ordered CdSiP₀.₅Sb₀.₅As [C2], -1% uniaxial strain along [010] by GGA-PBEsol → strain-induced change in total energy 0.457 meV atom⁻¹, uniaxial stress σ (positive in tension) -0.597 GPa
NbS₂Se₂Sn [P6̄m2] by HSE06+D3(BJ) → density of states within about 0.2 eV of the Fermi energy 0.440 states/eV per atom
wolframite-type scandium tantalate by r²SCAN → lowest optical phonon frequency at Γ (imaginary shown as negative) 115.6 cm⁻¹, average ε_∞ 4.662, directionally averaged long-wavelength refractive index 2.159
TlHF2 [R-3m] by GGA-PBEsol (remark: doubtful: two programs disagree under PBEsol) → static relative permittivity 14.6
AlAs₆In₆Sb [R3m] by PET-MAD-S 1.6 (machine-learned potential) → Voigt–Reuss–Hill shear modulus 23.95 GPa, VRH Young's modulus 62.70 GPa, elastic modulus C11 90.52 GPa, elastic modulus C12 38.08 GPa, elastic modulus C13 33.35 GPa, elastic modulus C33 101.9 GPa
GaOPS₃ [P1], +2.4% uniaxial strain along [001] by r2SCAN+rVV10 → strain-induced change in total energy 1.160 meV atom⁻¹, uniaxial stress σ (positive in tension) 0.760 GPa
MgSc₂Sn [P4/mmm] by PET-OMat-S (machine-learned potential) → ΔE_f -0.42 eV per atom
ordered AuAlSe₀.₅S₁.₅ [C2] by optB88-vdW+U → direction-averaged hole mass m_h (harmonic mean) 0.804 mₑ
LaNiN2 [P4/mmm] by PBEsol+DMFT → theoretical bandgap 0.00 eV
Ti2MoAl [P4/mmm] by PET-OMAD-S (machine-learned potential) → bulk modulus B_0 133 GPa
GeNO₂Y [Imma] by BEEF-vdW → ΔE_f -1.77 eV per atom
AsB₂In₃Sb₄ [R3m] by optB88-vdW → ΔE_f 0.30 eV per atom